{"formula": "a parallel bilayer of WSi2N4 in AbBcBbA AbBcBbA stacking", "case": "at +4% biaxial strain, sites lettered from the bottom, anions in capitals", "xc": "r2SCAN+rVV10", "remark": "not checked against measurements", "energy vs. the AbBcBbA BcCaCcB stacking [meV per unit cell]": 81.42, "vertical separation between the closest atomic planes of neighboring layers [Å]": 3.571}